Simulation summary

We ran PBE0-D3(BJ) on the gas-phase reaction AlCl3(CO) → AlCl3 + CO and found that its Al-C internuclear distance to the outgoing ligand in the undissociated reactant is 2.172 Å, its Wiberg-Mayer bond order to the leaving group (total) is 0.45, its relaxed force constant of the dissociating bond is 65 N/m, its Bader charge of the leaving ligand in the reactant is -0.02 e and its electronic dissociation energy to unrelaxed fragments is 73 kJ mol⁻¹.